First-principles data

| formula | symmetry | case | theory | cell volume per atom [Å3/atom] |
|---|---|---|---|---|
| Pr₂Ni | Pnma, No. 62 | no spin | DFT (r2SCAN) | 26 |